First-principles data

Compound & Symmetry & System & Theory & Remark & Defect formation energy [eV] \\
\hline
La$_3$Pt$_4$Ge$_4$ & Immm, #71 & neutral point defect La$_\text{i}$, 33-atom supercell, elemental reference states & HSE06 & doubtful: it includes the strain energy of another functional's geometry & 2.78 \\
Mg$_3$Cd$_3$S$_5$Se & Pm, #6 & neutral point defect V$_\text{Cd}$ (next to 3 S and 1 Se), 24-atom supercell, elemental reference states & PBEsol & doubtful & 3.94 \\
In$_3$Ga$_3$AlAs$_7$ & P1, #1 & neutral point defect V$_\text{As}$ (site 4 of 7), 28-atom supercell, elemental reference states & PBEsol & - & 2.66 \\
Y$_2$Sc$_3$AlN$_6$ & C2, #5 & neutral point defect V$_\text{N}$ (site 1 of 3), 48-atom supercell, elemental reference states & PBEsol & - & 2.97 \\
ZnBiInS$_4$ & Imma, #74 & neutral point defect V$_\text{Zn}$, 28-atom supercell, elemental reference states & r²SCAN+D4 & doubtful: it includes the strain energy of another functional's geometry & 3.03 \\
YbPtSb & F-43m, #216 & neutral point defect Yb$_\text{Pt}$, 24-atom supercell, elemental reference states & r2SCAN & doubtful & 2.62 \\
Ga7AlAsSb7 & R3m & neutral Al-on-Ga antisite (site 2 of 7), 48-atom cell, from the pure elements & r²SCAN+D3(BJ) & doubtful: it includes the strain energy of another functional's geometry & -0.01 \\
BaAuIn3 & I4mm & neutral Au-on-In antisite (5-fold site), 25-atom cell, from the pure elements & r²SCAN+SOC & doubtful: it includes the strain energy of another functional's geometry & -0.07 \\